First-principles data

[r2SCAN+rVV10] W2Te3Se in P-6m2: valence-band separation Ev1 − Ev2 = 0.08 eV
[r2SCAN shifted to the HSE06 gap] CaHf15O31 in #1: index of refraction at 29° to the b-axis for a wavelength of 589 nm = 2.09, index of refraction at 589 nm along a principal axis tilted 29° from a = 2.10, n at 589 nm along the indicatrix axis 9° from the crystallographic c axis = 2.14
[DFT-r2SCAN] Na2InCrSe4 in #10: volume per atom = 22.5 Å3/atom
[DFT-r2SCAN] HfZrTiZn in P4mm: Zn 3d orbital occupancy per atom = 9.9, EF-referenced center of mass of the occupied Zn 3d partial DOS = -7.30 eV
[DFT-r2SCAN] Fe2Ni4Al27 in P1: Fe 3d orbital occupancy per atom = 7.3, EF-referenced center of mass of the occupied Fe 3d partial DOS = -1.75 eV, Ni 3d orbital occupancy per atom = 8.9, EF-referenced center of mass of the occupied Ni 3d partial DOS = -3.07 eV, Al 3p orbital occupancy per atom = 2.1, EF-referenced center of mass of the occupied Al 3p partial DOS = -4.30 eV
[r2SCAN+U] NiNb2O6 in P-1: bulk modulus divided by modulus of rigidity = 1.85, longitudinal speed of sound = 5.73 km/s, shear wave velocity = 3.21 km/s, average sound velocity = 3.57 km/s, characteristic Debye temperature Θ = 460 K, κL,min = 1.3 W/(m K)
[DFT-r2SCAN] ScZrRuRh in #99: elastic constant C11 = 280 GPa, elastic constant C12 = 122 GPa, elastic constant C13 = 101 GPa, elastic constant C33 = 288 GPa, elastic constant C44 = 60.0 GPa, elastic constant C66 = 64.3 GPa
[DFT-r2SCAN] Sc2Pt4GaSi in #38: density of states at the Fermi level with spin-orbit coupling = 0.26 per eV per atom
[DFT-r2SCAN] TbZnB5O10 in P21/c: density-of-states mass of conduction electrons = 0.69 m_0, effective density of states at the conduction band edge at 300 K = 1.4e+19 per cm³, energy distance from the lowest conduction band to the next = 0.76 eV, mh* = 9.2 m_0, valence-band density-of-states effective mass = 16 m_0, effective valence band density of states (300 K) = 1.6e+21 per cm³
[DFT-r2SCAN] Ti6InGa in P-6m2: magnetic moment = 0.00 μB/atom
[DFT-HSE06] K3PaSn2O6 in #164: theoretical lowest direct bandgap = 3.80 eV, theoretical band gap with SOC = 3.18 eV, theoretical spin-orbit-corrected direct band-gap energy = 3.77 eV
[r2SCAN+rVV10] Ba10As4O3 in #139: O 2p orbital occupancy per atom = 5.3, EF-referenced center of mass of the occupied O 2p partial DOS = -4.53 eV
[DFT-r2SCAN] Cu9O2(PO4)4(OH)2 in #2: magnetic moment = 0.00 μB/atom
[DFT-r2SCAN] YMgPt4Al2 in #166: reflectivity at 450 nm = 57 %, reflectivity at 550 nm = 68 %, reflectivity at 633 nm = 70 %, reflectivity at 650 nm = 70 %
[DFT-r2SCAN] EuAuIn2 in #63: principal EFG component Vzz at the Eu site = 8.93 ×10²¹ V/m², EFG asymmetry parameter η at the Eu site = 0.59, unsigned quadrupole coupling constant (QCC) of Eu = 195 MHz, highest nuclear quadrupole resonance frequency of europium = 55.2 MHz, principal EFG component Vzz at the In site = 5.71 ×10²¹ V/m², EFG asymmetry parameter η at the In site = 0.59
[DFT-r2SCAN] HfMnRuRh in #216: density of states at the Fermi level with spin-orbit coupling = 0.55 per eV per atom, cohesive energy Ec including the spin-orbit interaction = 5.78 eV/atom